Computed values

YTaO$_{4}$ (space group P2$_{1}$, monoclinic) by WC -> mean electron effective mass 1.40 electron masses